Calculated properties

When a vacuum-separated Hf$_{0.5}$Zr$_{0.5}$O$_2$ (100) slab containing 6 cation planes and constructed from the nonpolar orthorhombic structure (space group Pbcn) (Miller indices referred to a 4.9 × 5.7 × 5.2 Å cell, alternating Hf and Zr planes, 1 H$_2$O adsorbed per 30 Å² cell on each surface) is calculated with HSE06 on r2SCAN+rVV10 geometries (remark: not checked against measurements), the total energy referenced to the bulk monoclinic (P21/c) crystal and isolated H$_2$O molecules at T = 0 K is 366.0 meV per cation and the E(parent bulk) − E(monoclinic P21/c bulk) is 84.1 meV per cation.
When a slab model of the monoclinic HfO$_2$ ($\bar{1}$11) surface (P21/c, free-standing, 5 cation layers) (H$_2$O coverage of 1 per 44 Å² on each side) is calculated with r2SCAN+rVV10 (remark: not checked against measurements), the total energy referenced to the bulk monoclinic (P21/c) crystal and isolated H$_2$O molecules at T = 0 K is 237.3 meV per cation.
We ran HSE06 on r2SCAN+rVV10 geometries on a free-standing (010) slab of polar orthorhombic (Pca21) ZrO$_2$ with 2 cation layers (polar c axis, coverage of 2 H$_2$O per 27 Å² on each face) (remark: not checked against measurements) and found that its total energy referenced to the bulk monoclinic (P21/c) crystal and isolated H$_2$O molecules at T = 0 K is 42.5 meV per cation and its E(parent bulk) − E(monoclinic P21/c bulk) is 62.7 meV per cation.